DFT results

PBE+U predicts that Na3V3CrO8 (C2/m) has a largest spin moment on one atom of 2.910 μB.

HSE06@PBE predicts that an isolated sheet of MoSeTe has a theoretical smallest direct gap of 1.603 eV.